r2SCAN+D3(BJ) predicts that Ca3At4I2 (P-1) has a formation energy per atom of -1.95 eV per atom.
r2SCAN predicts that tetragonal Au1 In1 Sn1 (I4/mmm) has an average DOS within approximately ±0.2 eV of the Fermi level of 0.425 states/eV per atom.
OFR2 gives TiSiC2 (P3m1) (-1% uniaxial strain along [0001]) a mean atomic volume of 11.6 Å^3/atom.
PET-MAD-S 1.6 (machine-learned potential) predicts that Ti3W3Au2 (R32) (remark: without LO-TO splitting) has a top zone-centre optical mode of 315 cm⁻¹.
r2SCAN gives orthorhombic Al1 Cu1 S1 Te1 (I2_12_12_1) a bulk modulus B of 67 GPa.
r2SCAN predicts that triclinic Cd5 Pb1 S3 Te3 (P1) has a formation energy per atom of -0.63 eV per atom.
MS1 gives rhombohedral Ag3 Au1 O2 (R-3m) a mean atomic volume of 17.9 Å^3/atom.
PBEsol gives SrGeSb2O8 (C2/m) (remark: doubtful) a reciprocal of the direction-averaged inverse hole effective mass of 2.331 mₑ.
HSE06 gives MgZnSe2 (P-4m2) (4 + 4 superlattice) a calculated E_g of 2.80 eV.
PET-OMAD-S (machine-learned potential) gives CaCu4P2 (R-3m) (+1% biaxial strain in the (0001) plane, other dimensions held) a lowest optical phonon frequency at Γ (imaginary shown as negative) of 83.54 cm⁻¹.
r2SCAN gives BAl2N3 (Cc) (-1% biaxial strain in the (100) plane) (remark: without LO-TO splitting) a top zone-centre optical mode of 879 cm⁻¹.
r2SCAN predicts that LiO (C2/m) (-3.6% uniaxial strain along [010]) has a direction-averaged lattice contribution to the thermal conductivity at 300 K of 12.37 W m⁻¹ K⁻¹ and a directionally averaged lattice thermal conductivity at 300 K without isotope scattering of 12.48 W m⁻¹ K⁻¹.